Computed values

Calculations on a neutral P-on-Al antisite (next to 2 As and 2 P) in Al4PAs2Sb (space group Amm2) (32-atom cell) with vdW-DF2 yield a calculated width of the largest electronic gap close to E_F of 0.591 eV and a calculated ε(lowest unoccupied) − ε(highest occupied) of 0.591 eV.